K2NaMnP2 (Ibam) was studied in PBE, where its mean atomic volume equals 25.1 A^3/atom.